Computed values

1. aniline adsorbed on bare TiN(100), coverage 0.86 per nm², intact: rev-vdW-DF2 (remark: the same calculation in r2SCAN+rVV10 missed its lab check) adsorption energy, defined as E(adsorbate/surface) − E(surface) − E(free adsorbate) -1.16 eV
2. Hdmap adsorbed on Ni-terminated δ-Ni2Si(100) (axes b < a < c), Hdmap: 1-dimethylamino-2-propanol: rev-vdW-DF2 (remark: this method missed its lab check) energy of adsorption (negative = exothermic) -1.79 eV, E_form using CH4, H2O, NH3 and H2 gases as references 2.72 eV
3. HNMe2 adsorbed on hydroxylated monoclinic ZrO2(-111), with 4.5 bridging OH per nm², coverage 0.75 per nm², intact: RPA+rSE@PBEsol//r2SCAN+rVV10 (remark: not checked against measurements) adsorption energy, defined as E(adsorbate/surface) − E(surface) − E(free adsorbate) -1.42 eV
4. trisilylamine adsorbed on bare NiAl(110), coverage 1.08 per nm², intact: r2SCAN+rVV10 (remark: this method missed its lab check; at best metastable, as a reacted form is lower in r2SCAN+rVV10) adsorption energy, defined as E(adsorbate/surface) − E(surface) − E(free adsorbate) -0.53 eV
5. (3-aminopropyl)triethoxysilane adsorbed on amorphous SiO2 with 4.1 F per nm², coverage 0.69 per nm², intact: RPBE-D3//r2SCAN+rVV10 (remark: not checked against measurements; one small patch, and a learned potential made the glass; the surface is metastable, as it has a lower form) adsorption energy, defined as E(adsorbate/surface) − E(surface) − E(free adsorbate) -1.03 eV
6. adsorbed NH on unpassivated Ge(100) with a p(2×2) buckled-dimer reconstruction, coverage 0.78 per nm², intact: HSE06-D3//r2SCAN+rVV10 (remark: the same calculation in r2SCAN+rVV10 missed its lab check; at best metastable, as a reacted form is lower in r2SCAN+rVV10) adsorption energy, defined as E(adsorbate/surface) − E(surface) − E(free adsorbate) -3.63 eV
7. C2H4 adsorbed on Ru(0001): optB88-vdW//rev-vdW-DF2 (remark: the same calculation in rev-vdW-DF2 missed its lab check) energy of adsorption (negative = exothermic) -1.28 eV, energy of formation from CH4(g) and H2(g) 1.04 eV
8. SiCl3I on the Si-terminated (110) surface of Mo3Si: r2SCAN+rVV10//rev-vdW-DF2 (remark: the same calculation in rev-vdW-DF2 missed its lab check; an adsorbed state has a lower form, perhaps behind a barrier) energy of adsorption (negative = exothermic) -0.74 eV, E_form using HCl, SiH4, HI and H2 gases as references -3.88 eV
9. GeEt4 adsorbed on hydroxylated α-Al2O3(0001), with 15.3 bridging OH per nm², coverage 0.73 per nm², intact: r2SCAN+rVV10 (remark: not checked against measurements) adsorption energy, defined as E(adsorbate/surface) − E(surface) − E(free adsorbate) -0.74 eV
10. atomic O adsorbed on bare amorphous HfO2, coverage 0.84 per nm²: HSE06-D3//r2SCAN+rVV10 (remark: not checked against measurements; one small patch, and a learned potential made the glass) adsorption energy, defined as E(adsorbate/surface) − E(surface) − E(free adsorbate) -2.61 eV, adsorption energy referenced to half a gas-phase O2 molecule 0.10 eV
11. TMA/GaN(10-10) (clean surface), coverage 1.01 per nm², intact: RPA@PBEsol//r2SCAN+rVV10 (remark: not checked against measurements; partly dissociated, with a bond stretched by over 18%; counts from the monomer, though the vapour can be largely dimers; at best metastable, as a reacted form is lower in r2SCAN+rVV10) adsorption energy, defined as E(adsorbate/surface) − E(surface) − E(free adsorbate) -2.10 eV
12. NMe3 adsorbed on bare α-MoO3(010), coverage 0.77 per nm², intact: rev-vdW-DF2//r2SCAN+rVV10 (remark: the gap nearly closes, so it's sensitive to the cell and method) adsorption energy, defined as E(adsorbate/surface) − E(surface) − E(free adsorbate) -0.59 eV